With DFT (r2SCAN), we obtain for Ba2AuP (space group Fm-3m) (+1.5% biaxial strain in the (111) plane) a theoretical band gap of 0.88 eV.
With HSE12, we obtain for Sn$_{5}$GeSi$_{3}$C (space group Cm, No. 8) (under biaxial strain of -4.5% in the (001) plane) a theoretical band gap of 0.00 eV.